First-principles data

Q: What does r2SCAN give for an Al-for-Pt substitution in platinum silicide (PtSi) [Pnma] (remark: not checked against measurements; the crystal distorts easily, so it may depend on the cell)?
A: The E_f − E_f,min for Al sites, Pt-rich limit bounded by zero native defect formation energy is 2.44 eV, the E_f − E_f,min for Al sites, Si-rich limit bounded by zero native defect formation energy is 1.33 eV and the formation energy relative to the most stable Al site, at the midpoint of the chemical potential range is 1.88 eV.

Task: estimate the r2SCAN result for an Al-for-Si substitution in molybdenum silicide (MoSi2) [I4/mmm] (remark: not checked against measurements).
Answer: E_f − E_f,min for Al sites, Mo-rich limit bounded by zero native defect formation energy 0.00 eV, E_f − E_f,min for Al sites, Si-rich limit bounded by zero native defect formation energy 1.43 eV and formation energy relative to the most stable Al site, at the midpoint of the chemical potential range 0.00 eV

Q: What does PBEsol give for Al on Ni's site in NiSi2 [Fm-3m] (remark: not checked against measurements; the real crystal may never be dilute in its defects)?
A: The E_f − E_f,min for Al sites, Ni-rich limit bounded by zero native defect formation energy is 2.85 eV, the E_f − E_f,min for Al sites, Si-rich limit bounded by zero native defect formation energy is 0.72 eV and the formation energy relative to the most stable Al site, at the midpoint of the chemical potential range is 1.79 eV.

Task: estimate the r2SCAN result for an Al-for-Si substitution in molybdenum silicide (Mo3Si) [Pm-3n] (remark: not checked against measurements).
Answer: E_f − E_f,min for Al sites, Mo-rich limit bounded by zero native defect formation energy 0.00 eV, E_f − E_f,min for Al sites, Si-rich limit bounded by zero native defect formation energy 0.73 eV and formation energy relative to the most stable Al site, at the midpoint of the chemical potential range 0.00 eV